DFT results

The H_i–Pt_Si pair in diamond cubic Si (Fd-3m) (charge -1, C1 but nearly Cs symmetry, local vibrational mode: the 2nd highest of 3, a bend or wag of H across its bond to Pt) was studied in DFT (r2SCAN) (remark: the ground state's spin is unsure), where its share of the mode's kinetic energy (on the defect's H) equals 0.96 and its angle of the motion from a ⟨110⟩ direction (for the defect's H) equals 23 degrees.

The Cu_i–B_Si pair in low quartz (SiO2) (charge +1, C1 symmetry, local vibrational mode: the highest of 3) was studied in DFT (r2SCAN) (remark: may lie within the host's longitudinal optical band), where its share of the mode's kinetic energy (on the defect's B) equals 0.38, its share of the mode's kinetic energy (on an O 1.39 Å from the defect's B) equals 0.23, its share of the mode's kinetic energy (on an O 1.41 Å from the defect's B) equals 0.07 and its angle of the motion from the c axis (for the defect's B) equals 31 degrees.

Within DFT (r2SCAN), Nb on Mo's site next to interstitial H in 2H-MoS2 (P63/mmc) (2H polytype, at the measured lattice, charge 0, Cs symmetry, local vibrational mode: the 3rd highest of 3, a bend or wag of H across its bond to S) (remark: the structure may be metastable in r2SCAN; may lie within the host's longitudinal optical band) is found to have a share of the mode's kinetic energy (on the defect's H) of 0.68, a share of the mode's kinetic energy (on an S 1.36 Å from the defect's H) of 0.23 and an angle of the motion from the c axis (for the defect's H) of 90 degrees.

The O_N–Be_Ga pair in wurtzite GaN (charge 0, C3v symmetry, local vibrational mode: the 3rd highest of 4, 2-fold degenerate, in a phonon gap) was studied in DFT (r2SCAN), where its share of the mode's kinetic energy (on the defect's Be) equals 0.24, its share of the mode's kinetic energy (on an N 1.73 Å from the defect's Be, the higher in share of 2 such) equals 0.16, its share of the mode's kinetic energy (on an N 1.73 Å from the defect's Be, the lower in share of 2 such) equals 0.16, its share of the mode's kinetic energy (on an N 1.74 Å from the defect's Be) equals 0.16 and its share of the mode's kinetic energy (on the defect's O) equals 0.08.

The H_i–Zn_Al pair in sapphire (Al2O3) (charge 0, C1 symmetry, local vibrational mode: the 3rd highest of 3, a bend or wag of H across its bond to O) was studied in DFT (r2SCAN), where its share of the mode's kinetic energy (on the defect's H) equals 0.84, its share of the mode's kinetic energy (on an O 0.99 Å from the defect's H) equals 0.07 and its angle of the motion from the c axis (for the defect's H) equals 69 degrees.

Within DFT (r2SCAN), the point defect P_In in cubic In2O3 (charge +2, C2 symmetry, local vibrational mode: the 3rd highest of 4) is found to have a share of the mode's kinetic energy (on the defect's P) of 0.39, a share of the mode's kinetic energy (on an O 1.59 Å from the defect's P, the higher in share of 2 such) of 0.29, a share of the mode's kinetic energy (on an O 1.59 Å from the defect's P, the lower in share of 2 such) of 0.28 and an angle of the motion from a ⟨110⟩ direction (for the defect's P) of 7 degrees.

Within DFT (r2SCAN), C on O's site next to Hf on Ga's site in beta-Ga2O3 (C2/m) (charge -1, at a 6-fold site of Ga and a 4-fold site of O, C1 symmetry, local vibrational mode: the only one, mainly a stretch of Ga-C) is found to have a share of the mode's kinetic energy (on the defect's C) of 0.89 and a share of the mode's kinetic energy (on a Ga 1.85 Å from the defect's C) of 0.04.

The H_i–V_Si pair in 4H-SiC (4H polytype, charge -1, C3v symmetry, local vibrational mode: the 3rd highest of 3, mostly of atoms other than the defect's H, in a phonon gap) was studied in DFT (r2SCAN) (remark: the ground state's spin is unsure), where its share of the mode's kinetic energy (on a C 1.10 Å from the defect's H) equals 0.34, its share of the mode's kinetic energy (on a nearby Si, the highest in share of 3 such) equals 0.11, its share of the mode's kinetic energy (on a nearby Si, the 2nd highest in share of 3 such) equals 0.11, its share of the mode's kinetic energy (on a nearby Si, the 3rd highest in share of 3 such) equals 0.11 and its share of the mode's kinetic energy (on the defect's H) equals 0.03.

The point defect P_Hf in monoclinic HfO2 (charge +1, C1 symmetry, local vibrational mode: the 2nd highest of 4) was studied in DFT (r2SCAN), where its share of the mode's kinetic energy (on the defect's P) equals 0.34, its share of the mode's kinetic energy (on an O 1.56 Å from the defect's P, the higher in share of 2 such) equals 0.34, its share of the mode's kinetic energy (on an O 1.53 Å from the defect's P) equals 0.17 and its share of the mode's kinetic energy (on an O 1.56 Å from the defect's P, the lower in share of 2 such) equals 0.10.

Within DFT (r2SCAN), the H_i–C_i pair in diamond (C) (charge +1, Cs symmetry, local vibrational mode: the 5th highest of 6 found about its light atoms, mostly of atoms other than the defect's H and C) is found to have a share of the mode's kinetic energy (on a C 1.30 Å from the defect's C) of 0.43, a share of the mode's kinetic energy (on a nearby C, the higher in share of 2 such) of 0.31, a share of the mode's kinetic energy (on a nearby C, the lower in share of 2 such) of 0.13, a share of the mode's kinetic energy (on the defect's H) of 0.04 and a share of the mode's kinetic energy (on the defect's C) of 0.02.

F on O's site next to N on O's site in wurtzite ZnO (P63mc) (charge 0, Cs symmetry, local vibrational mode: the highest of 4, mainly a stretch of Zn-N) was studied in DFT (r2SCAN), where its share of the mode's kinetic energy (on the defect's N) equals 0.87, its share of the mode's kinetic energy (on a Zn 1.88 Å from the defect's N) equals 0.07 and its angle of the motion from the c axis (for the defect's N) equals 83 degrees.

Interstitial F next to interstitial H in zinc-blende SiGe (F-43m) (an ordered alloy, charge 0, C3v symmetry, local vibrational mode: the 5th highest of 5, in a phonon gap) was studied in DFT (r2SCAN), where its share of the mode's kinetic energy (on a Si 1.70 Å from the defect's F) equals 0.40, its share of the mode's kinetic energy (on the defect's F) equals 0.25, its share of the mode's kinetic energy (on a Ge 1.58 Å from the defect's H) equals 0.15 and its angle of the motion from a ⟨111⟩ direction (for the defect's F) equals 0 degrees.

Al on Zn's site next to interstitial O in InGaZnO4 (P2/m) (Ga and Zn ordered in rows, charge -1, C1 symmetry, local vibrational mode: the 5th highest of 5 found about its light atoms, mostly of atoms other than the defect's O and Al) was studied in DFT (r2SCAN) (remark: further local modes may be missing; may lie within the host's longitudinal optical band), where its share of the mode's kinetic energy (on the defect's O) equals 0.04.

The Si_N–Mg_Si pair in beta-Si3N4 (P6_3/m) (charge -2, C1 but nearly Cs symmetry, local vibrational mode: the highest of 4 found about its light atoms, mostly of atoms other than the defect's Mg) was studied in DFT (r2SCAN) (remark: further local modes may be missing), where its share of the mode's kinetic energy (on an N 1.88 Å from the defect's Mg) equals 0.74 and its share of the mode's kinetic energy (on a nearby Si) equals 0.10.

Within DFT (r2SCAN), the point defect H_i in zinc-blende InP (charge +1, C3v symmetry, local vibrational mode: the 3rd highest of 4 found about its light atoms, 2-fold degenerate, in a phonon gap) (remark: further local modes may be missing; less sure, as it changed much in a smaller cell) is found to have a share of the mode's kinetic energy (on a P 1.42 Å from the defect's H) of 0.36, a share of the mode's kinetic energy (on the defect's H) of 0.14, a share of the mode's kinetic energy (on a nearby P, the highest in share of 3 such) of 0.14, a share of the mode's kinetic energy (on a nearby P, the 2nd highest in share of 3 such) of 0.06 and a share of the mode's kinetic energy (on a nearby P, the 3rd highest in share of 3 such) of 0.04.

The point defect H_i in anatase TiO2 (charge +1, Cs symmetry, local vibrational mode: the 2nd highest of 2, a bend or wag of H across its bond to O) was studied in DFT (r2SCAN) (remark: may lie within the host's longitudinal optical band), where its share of the mode's kinetic energy (on the defect's H) equals 0.82, its share of the mode's kinetic energy (on an O 0.98 Å from the defect's H) equals 0.05 and its angle of the motion from the c axis (for the defect's H) equals 89 degrees.